DFT results

Pd3Pt3Ge2 in Pmmm by r²SCAN -> absorption of a small sphere in water (400 to 700 nm) 7.9 μm²/μm³, absorption of a small sphere in water (700 to 1350 nm) 2.1 μm²/μm³
CaLaPd8B2 in P6/mmm by r²SCAN -> unscreened plasma energy of free electrons 3.58 eV, least unscreened plasma energy over polarisations 2.56 eV, lowest plasmon 20.65 eV, plasmonic quality −ε1/ε2 at 633 nm 0.11, sunlight absorbed by an opaque piece 41 %, daylight through a 10 nm film 23 %
Ba3Ga2Si3 in Cmcm by r²SCAN -> reflectance (450 nm) 43 %, reflectance (550 nm) 40 %, reflectance (633 nm) 41 %, reflectance (650 nm) 41 %
La2Pt3CuAs4 in P-4m2 by r²SCAN -> mean Bader charge (La) 1.67 e, mean Bader charge (Pt) -0.83 e, mean Bader charge (Cu) 0.11 e, mean Bader charge (As) -0.24 e
Cr2GeTe6 in P-31m by r2SCAN+rVV10 (remark: metallic, and in good metals electrons carry most of the heat) -> bulk over shear modulus 2.57, longitudinal sound speed 3.36 km/s, transverse sound speed 1.70 km/s, mean sound speed 1.90 km/s, Debye temperature 190 K, minimum lattice thermal conductivity 0.42 W/(m K)
Ni2IrSn4 in R-3m by r²SCAN -> states at Fermi level with spin-orbit coupling 0.37 per eV per atom
SrEuAuSb in F-43m, 197Au Mössbauer spectrum by r2SCAN+rVV10 -> quadrupole splitting (Au) 0.00 mm/s
Ti4CSb in C2/c by r²SCAN -> reflectance (450 nm) 45 %, reflectance (550 nm) 48 %, reflectance (633 nm) 49 %, reflectance (650 nm) 50 %
CsTe4 in P2_1/c by r2SCAN+rVV10 -> electron density of states mass 1.3 m_e, effective density of conduction states at 300 K 3.7e+19 per cm³, distance to the next conduction band 0.01 eV, hole mass 0.31 m_e, hole density of states mass 0.51 m_e, effective density of valence states at 300 K 9.2e+18 per cm³
Na3LaSm2Se6 in C2/m by r2SCAN+rVV10 -> electron effective mass 0.53 m_e
Y5SbSe4 in Immm by HSE06 -> calculated band gap with spin-orbit coupling 0.00 eV
Sr3In2Ga2 in C2/m by r²SCAN -> elastic constant (C44) 34.6 GPa, elastic constant (C55) 31.0 GPa, elastic constant (C66) 13.8 GPa, elastic constant (C15) 2.4 GPa, elastic constant (C25) -2.1 GPa, elastic constant (C35) 10.1 GPa
YRhAu2 in I-4m2 by r²SCAN -> interband ε2 (0.5 eV) 3.9, interband ε2 (0.75 eV) 13, interband ε2 (1 eV) 17, interband ε2 (1.25 eV) 20, interband ε2 (1.5 eV) 26, interband ε2 (2 eV) 26
Zr3Ni2Zn9 in Immm by r²SCAN -> permittivity at 633 nm (ε1) -1.9, permittivity at 633 nm (ε2) 16
Zr3Pd2Zn in P4mm by r²SCAN -> interband ε2 (0.5 eV) 88, interband ε2 (0.75 eV) 64, interband ε2 (1 eV) 44, interband ε2 (1.25 eV) 32, interband ε2 (1.5 eV) 24, interband ε2 (2 eV) 21
AuSb4Te7 in P-3m1 by r2SCAN+rVV10 -> electrons per atom (filled shells, Au 5d) 9.7, band centre from the Fermi level (filled shells, Au 5d) -4.33 eV, electrons per atom (filled shells, Sb 5s) 1.9, band centre from the Fermi level (filled shells, Sb 5s) -9.22 eV, electrons per atom (filled shells, Sb 5p) 2.8, electrons per atom (filled shells, Te 5s) 1.9
Y2Ir4CuP3 in P-4m2 by r²SCAN -> shear modulus 71.9 GPa, Young's modulus 193 GPa, Poisson ratio 0.34, density 11.4 g/cm³, hydrostatic bulk modulus 202 GPa, universal anisotropy index 0.10
K2MoO3(C2O4)·H2O in P21/c by r2SCAN+U+rVV10 -> formation energy -1.67 eV/atom
CuMnSn2Te5 in Cmc21 by r2SCAN+rVV10 -> mean Bader basin volume (Cu) 15.4 Å³, mean Bader basin volume (Mn) 12.9 Å³, mean Bader basin volume (Sn) 25.4 Å³, mean Bader basin volume (Te) 34.7 Å³
Pd8In2Sb in C2/m, 121Sb Mössbauer spectrum by r²SCAN -> isomer shift against InSb (Sb) 1.54 mm/s, quadrupole coupling (Sb) 3.74 mm/s, field gradient Vzz (Sb) -8.54 ×10²¹ V/m², field gradient's asymmetry (Sb) 0.11
Ba3In2Ge2 in Immm by r²SCAN -> permittivity at 633 nm (ε1) 8.6, permittivity at 633 nm (ε2) 15
MgGa6Sn in P4/mmm by r²SCAN -> formation energy 0.09 eV/atom
ordered Mg2Sn0.5Ge0.5 in P4/mmm by r2SCAN shifted to the HSE06 gap -> refractive index at 589 nm (across c) 5.18, refractive index at 589 nm (along c) 5.09
Na2Tl2B10O17 in C2/c by r²SCAN -> formation energy -2.42 eV/atom